First-principles data

At the r2SCAN+rVV10 level, free-standing hexagonal BN monolayer with one N atom replaced by Pt (remark: such values missed their lab check) shows a (0/+) CTL above the VBM of 1.49 eV, a (+1/0) charge transition level relative to the vacuum level of -4.55 eV, a (−/0) CTL above the VBM of 4.56 eV and a (0/-1) charge transition level relative to the vacuum level of -1.48 eV.
According to rev-vdW-DF2, the reaction 5 TaN(s) + NH3(g) → Ta5N6(s) + 3/2 H2(g) (remark: not checked against measurements) has an electronic energy change of the reaction, ΔE of -0.01 eV, a Δ$_{r}$G at 200 °C, p$_{i}$ = 1 bar for every gas of -0.57 eV, a Δ$_{r}$G at 300 °C, p$_{i}$ = 1 bar for every gas of -0.62 eV and a Δ$_{r}$G at 400 °C, p$_{i}$ = 1 bar for every gas of -0.67 eV.
At the harmonic transition-state theory on r2SCAN+rVV10//rev-vdW-DF2 level, the reaction C$_{2}$H$_{5}$* + O* → C$_{2}$H$_{4}$* + OH* on the Ni(111) surface (remark: the same calculation in rev-vdW-DF2 missed its lab check on barriers) shows a log10(k$_{f}$/s⁻¹) at 200 °C, per site at unit coverages of 4.4, a log10(k$_{f}$/s⁻¹) at 300 °C, per site at unit coverages of 5.8, a log10(k$_{f}$/s⁻¹) at 400 °C, per site at unit coverages of 6.9 and a base-10 logarithm of the per-site reverse rate constant in s⁻¹ at 300 °C and unit coverages of 3.2.
According to CCSD(T)//ωB97X-D3(BJ), the gas-phase dissociative electron attachment e⁻ + CoOBr2 → CoBr2⁻ + O (remark: not checked against measurements; some of this molecule's thresholds have a large triples correction) has a thermochemical onset at 0 K of -0.52 eV.